| crystal | system | method | remark | ⁶⁹Ga isotropic hyperfine coupling [MHz] | Ga-69 dipolar hyperfine constant A_dip (A∥ = A_iso + 2A_dip) [MHz] |
|---|---|---|---|---|---|
| alpha-gallium nitride | Ge substitutional on N (GeN), charge +2, spin 3/2, about C3v symmetry, nucleus: Ga with 4 N at 1.92 to 1.96 Å, 5.0 Å from the atom with the most spin, mean of 6 alike | HSE06 | the isotropic part lacks core polarization | 3.11 | 1.34 |